compound & functional & remark & BDE at 0 K [eV] \\
\hline
reaction MnBr(CO)₅(g) → MnBr(CO)₄(g) + CO(g) & ωB97M-V//ωB97X-D3(BJ) & not checked against measurements & 1.13 \\
unimolecular decomposition of WCl₃(g) to WCl₂(g) and Cl(g) & B2GP-PLYP-D3(BJ)//ωB97X-D3(BJ) & not checked against measurements; a ground state's spin is unsure & 4.50 \\
gas-phase dissociation PH(tBu) → PH + tBu & ωB97M-V//ωB97X-D3(BJ) & not checked against measurements & 2.61 \\
unimolecular decomposition of FeOBr₂(g) to FeBr₂(g) and O(g) & r²SCAN-D4//ωB97X-D3(BJ) & not checked against measurements & 3.35 \\